Q: What does LDA give for tetragonal ordered Sn₀.₅Si₀.₅O₂ [I-4] (pressure: 5 GPa)?
A: The theoretical bandgap is 2.85 eV.

Q: What does HSE06 give for orthorhombic YScIn₂N₄ [Pmm2]?
A: The theoretical bandgap is 2.48 eV.

Q: What does PBEsol give for tetragonal CdPb₂SeTe₂ [I-4m2] (cell parameters taken from CdHg₂SeTe₂) (remark: doubtful: the gap is so narrow that the bands may be crossed or inverted)?
A: The theoretical bandgap is 0.09 eV.

Q: What does PBEsol give for tetragonal Zn₂CdHgSe₄ [I-42m]?
A: The m_e* is 0.04 m0.